DFT results

HSE run on Cu₂CrS₄ (copper chromium sulfide), 2D slab finished: calculated largest energy gap near the Fermi level = 1.265 eV, calculated HOMO-LUMO gap = 1.265 eV
HSEsol run on Ba₂Zr₃O₈ (barium zirconium oxide) (C2/m), (110) surface, 11.5 Å film finished: calculated direct gap Eg,dir = 5.285 eV
MACE-MPA-0 (machine-learned potential) run on BaCuTe₂ (barium copper telluride) (P4/nmm) finished: cell volume per atom = 31.8 A^3/atom
mBEEF run on YZrPSe (R3m) finished: DOS near EF (about ±0.2 eV) = 0.285 states/eV per atom, Fermi velocity averaged over the Fermi surface = 3.441 10⁵ m/s
GGA-PBEsol run on Mg₂ZrO₄ (magnesium zirconium oxide) (I4₁/amd), gold dopant on a magnesium site, 1 in 8 finished: calculated largest energy gap near the Fermi level = 1.305 eV, calculated HOMO-LUMO gap = 0.000 eV
TM run on Mo₅Cr₃N₈ (molybdenum chromium nitride) (Pmm2), neutral molybdenum vacancy defect (site 4 of 4), 32-atom cell, from the pure elements (remark: doubtful: it includes the strain energy of another functional's geometry) finished: formation energy E_f = 0.42 eV
PET-OMat-S (machine-learned potential) run on Pd6Sn2Te (P-62m), neutral Pd-on-Sn antisite, 27-atom cell, from the pure elements finished: formation energy E_f = 1.35 eV
GGA-PBEsol run on intermetallic SrGa₅ (P6/mmm), (11-20) surface, 9.1 Å film (remark: doubtful) finished: DOS near EF (about ±0.2 eV) = 0.534 states/eV per atom
r2SCAN+SOC run on intermetallic CaYAgAl (F-43m), neutral yttrium vacancy defect, 32-atom cell, from the pure elements (remark: doubtful: it includes the strain energy of another functional's geometry) finished: formation energy E_f = 2.60 eV
BLYP run on Mg₂Sc₂MnS₆ (magnesium scandium manganese sulfide), (110)-oriented film, about 10 Å thick (on the ordered crystal's own axes), with Te for the outermost S finished: highest spin moment of any atom = 4.349 μB
optPBE-vdW run on Ni₇GaP₂ (nickel gallium phosphide) (I4/mmm), (100) surface, 7.2 Å film finished: WF = 4.85 eV
HSE run on CeTi₂O₆ (cerium titanium oxide) (P-31m), (11-20) surface, 5.1 Å film finished: surface energy per unit area = 0.87 J m-2
r2SCAN+rVV10+SOC run on silver antimony sulfide (Pnma), lead dopant on an antimony site, 1 in 8 finished: ΔE_sub = 0.22 eV
HSE run on intermetallic SrMg₂Rh (R3m) finished: DOS near EF (about ±0.2 eV) = 0.387 states/eV per atom, Fermi velocity averaged over the Fermi surface = 6.580 10⁵ m/s
HSE run on BeCd₂SeTe₂ (I-4m2), (100) surface, 8.5 Å film finished: conduction band minimum below the vacuum level = 3.46 eV
PBEsol+DMFT run on intermetallic Fe₅Ni (P-1) finished: largest long-lived d-shell local moment in the paramagnetic state = 2.072 μB, largest instantaneous d-shell moment m_inst = 2.501 μB